formula, space group, case, functional, remark, change in net spin moment caused by a single vacancy [μB]
NaTmTe2, R-3m, v_Te× defect, r2SCAN+rVV10, 4f moments left out, 0.00
Zr3Ni3Sb4, I-43d, v_Ni× defect, r²SCAN, -, 0.00
orthorhombic LaFeO3, Pnma, neutral O vacancy, r2SCANh, -, 0.00
LaGaTe2, P2_1/m, v_Ga× defect, r²SCAN, -, 0.00
Ba2SrTeO6, R-3, v_O× defect, r²SCAN, -, 0.00
Gd2MgIrO6, P2_1/c, v_O× defect, r²SCAN, -, 0.00
Cd3InSbTe3, R3m, v_Te× defect, r2SCAN+rVV10, -, 0.00
RbZn4P3, P4/mmm, neutral Zn vacancy, r²SCAN, -, 0.00
Ba4Dy2Cu6NiO15, Cmmm, v_O× defect, r²SCAN, 4f moments left out, 0.11
Mg3RhIn, Cmcm, v_Mg× defect, r²SCAN, -, 0.00
BaSr5O6, C2/m, v_O× defect, r²SCAN, -, 0.00
SbSiTe3, R-3, v_Te× defect, r2SCAN+rVV10, -, 0.00
SmBN2, R-3c, v_N× defect, r²SCAN, 4f moments left out, 1
Cu2CdGeTe4, I-42m, v_Ge× defect, r2SCAN+rVV10, -, 0.00
ScTi2PtN, I4/mcm, v_N× defect, r²SCAN, -, 0.00
Ag2InBS4, I-4, neutral Ag vacancy, r2SCAN+rVV10, -, 0.00